Calculated properties

chemisorbed O on 1 ML Pt/Ru(0001) after dosing 1000 L of O₂ at 250 K by kinetic Monte Carlo on BEEF-vdW (VASP) -> atomic oxygen coverage Θ 0.00 ML
oxygen on Mo(110), after 1000 L of O2 at 300 K by kinetic Monte Carlo on PET-MAD (a learned potential) -> atomic oxygen coverage Θ 0.76 ML